Within r2SCAN, a neutral In vacancy (6-fold site) in Au3In4 (C2/m) (28-atom cell, Au-rich) is found to have a formation energy of 1.06 eV.
Within r2SCAN, Cl(N) in Zr2InN MAX phase (1 in 8) is found to have a density of states within about 0.4 eV of the Fermi level of 0.417 states/eV per atom.
trigonal AgCuAl4 (P3m1, #156) was studied in EAM (force field), where its lowest optical phonon at the zone centre (negative if imaginary) equals 55.97 cm⁻¹.
CoPd2 (I4/mmm) was studied in PBEsol, where its volume equals 13.3 Å³/atom.
The (010) surface of orthorhombic Rh5Si3 (Pbam, #55) (5.1 Å film) was studied in WC, where its density of states within about 0.2 eV of the Fermi level equals 0.673 states/eV per atom.
The (001) surface of VMoRu (P4/nmm) (9.2 Å film) was studied in r2SCAN, where its computed band gap equals 0.00 eV.
P(O) in cubic SrLa2O4 (Fd-3m, #227) (1 in 16) was studied in r2SCAN (remark: doubtful: two programs disagree under PBEsol), where its largest spin moment on one atom equals 0.596 μB.
Within vdW-DF-C09, a 2D sheet of monoclinic MgPb2I6 (C2/m, #12) (1 layer) is found to have an electron affinity of 3.56 eV.
Within HSE06, Ga6PSb2As3 (P1) is found to have a formation energy of -0.37 eV/atom.
hexagonal BaAuGe (P-6m2, #187) was studied in BEEF-vdW (remark: doubtful: it includes the strain energy of another functional's geometry), where its formation energy equals -0.63 eV/atom.
A neutral H interstitial in ScOsGe (P-62m) (27-atom cell, from the pure elements) was studied in MACE-MPA-0 (machine-learned potential), where its formation energy equals -0.01 eV.
Within r2SCAN, In substituting for Si in Rh3Si (I4/mcm) (1 in 8) is found to have a substitution energy of 2.02 eV.